Computed values

1. HfAl2S5 (R3m, #160): r2SCAN+rVV10 density 3.95 g/cm³, energy above competing phases 22 meV/atom, cohesive energy 5.14 eV/atom
2. LiPN2 (Pca21, #29): DFT (r2SCAN) density 2.95 g/cm³, energy above competing phases -212 meV/atom, cohesive energy 4.60 eV/atom
3. Na4InO2F3 (R-3m): DFT (r2SCAN) density 4.05 g/cm³, energy above competing phases 0 meV/atom, cohesive energy 4.03 eV/atom
4. RuAu2Se2 (P1, #1), without spin polarization: r2SCAN+rVV10 density 11.55 g/cm³, cohesive energy 3.99 eV/atom, states at Fermi level 0.326 per eV per atom
5. Pt5Mg3F24 (R-3, #148): DFT (r2SCAN) density 6.22 g/cm³, cohesive energy 3.85 eV/atom
6. TiInO3 (P-1, #2): r2SCAN+U density 5.91 g/cm³, energy above competing phases 120 meV/atom
7. ZnSr2Ge (P21/m, #11): DFT (r2SCAN) density 4.36 g/cm³, energy above competing phases 39 meV/atom, cohesive energy 2.75 eV/atom
8. Sn4Fe3V3 (Cm, #8): DFT (r2SCAN) density 7.57 g/cm³, energy above competing phases 117 meV/atom, cohesive energy 4.08 eV/atom, states at Fermi level 0.39 per eV per atom
9. Ni2Y2O5 (P21/c, #14): r2SCAN+U density 5.76 g/cm³, energy above competing phases 156 meV/atom
10. aluminum sulfide (Pnma, #62): DFT (r2SCAN) density 2.41 g/cm³, energy above competing phases -77 meV/atom, cohesive energy 4.46 eV/atom [measured: Al2S3 (P61): cohesive energy 4.59 eV per atom (heats of formation); Al2S3 (β, P63mc): density 2.47 g/cm³]
11. Sc2GeS5 (C2/c, #15): r2SCAN+rVV10 density 3.21 g/cm³, cohesive energy 4.90 eV/atom
12. Au2Ir2Te5 (P21/m): r2SCAN+rVV10 density 11.03 g/cm³, energy above competing phases 42 meV/atom, cohesive energy 4.14 eV/atom, states at Fermi level 0.17 per eV per atom
13. MnFe2Se4 (Pban): r2SCAN+rVV10 density 4.67 g/cm³, cohesive energy 3.94 eV/atom
14. Sn4Na8O11 (P1, #1): DFT (r2SCAN) density 4.78 g/cm³, energy above competing phases 53 meV/atom, cohesive energy 4.10 eV/atom
15. La2FeS4 (Fd-3m): r2SCAN+rVV10 density 4.12 g/cm³, energy above competing phases 244 meV/atom, cohesive energy 5.39 eV/atom [measured: La2FeS4 (monoclinic superstructure): density 4.98 g/cm³ (X-ray density, X-ray diffraction)]
16. ZrPt2Se4 (C2/m, #12): r2SCAN+rVV10 density 8.67 g/cm³, energy above competing phases 152 meV/atom, cohesive energy 4.90 eV/atom, states at Fermi level 0.27 per eV per atom